MACE-MPA-0 (machine-learned potential) run on Ba₂Bi₂O₅ [Ima2] (remark: without LO-TO splitting) finished: highest Γ-point phonon frequency = 561 cm-1
DFT (PBEsol) run on CrB-type vanadium monoboride [Cmcm], (100) plane strained biaxially by -1.2% (remark: without LO-TO splitting) finished: highest Γ-point phonon frequency = 829 cm-1
SOGGA11 run on CaAlPO [P6₃mc] (remark: without LO-TO splitting) finished: highest Γ-point phonon frequency = 785 cm-1
PET-OMAD-S (machine-learned potential) run on MgLaRh₄ [F4̄3m] (remark: without LO-TO splitting) finished: highest Γ-point phonon frequency = 268 cm-1
r2SCAN meta-GGA run on In₄LaY [F4̄3m] (remark: without LO-TO splitting) finished: highest Γ-point phonon frequency = 200 cm-1
r2SCAN meta-GGA run on MgCd3Te4 [Pmm2] (remark: without LO-TO splitting) finished: highest Γ-point phonon frequency = 252 cm-1
r2SCAN meta-GGA run on YNi₄Si [Cmmm] (remark: without LO-TO splitting) finished: highest Γ-point phonon frequency = 387 cm-1
rev-vdW-DF2 run on Ba4ZnCd [Cmmm], -4.5% biaxial strain in the (001) plane (remark: without LO-TO splitting) finished: highest Γ-point phonon frequency = 154 cm-1
r2SCAN meta-GGA run on YScCu2Ge2 [P3m1], on the lattice of YScAu2Ge2 (remark: without LO-TO splitting) finished: highest Γ-point phonon frequency = 223 cm-1
rVV10 run on Ta₂MoVS₈ [Pmm2] (remark: without LO-TO splitting) finished: highest Γ-point phonon frequency = 389 cm-1
MACE-MPA-0 (machine-learned potential) run on Mn₃Co₄Zn [R3̄m] (remark: without LO-TO splitting) finished: highest Γ-point phonon frequency = 251 cm-1
DFT (PBEsol) run on Au2MgSiO4 [C2/m] (remark: without LO-TO splitting) finished: highest Γ-point phonon frequency = 721 cm-1
rVV10 run on SiSTe [R3̄m] (remark: without LO-TO splitting) finished: highest Γ-point phonon frequency = 396 cm-1
DFT (PBEsol) run on PtAu2 [C2/m], +2.4% uniaxial strain along [100], other dimensions held (remark: without LO-TO splitting) finished: highest Γ-point phonon frequency = 156 cm-1
PET-OMat-S (machine-learned potential) run on B2NP [P-4m2] (remark: without LO-TO splitting) finished: highest Γ-point phonon frequency = 945 cm-1
EAM (force field) run on Co₂PdPt₅ [I4/mmm], +2.4% strain along the [001] axis, no transverse cell relaxation (remark: without LO-TO splitting) finished: highest Γ-point phonon frequency = 220 cm-1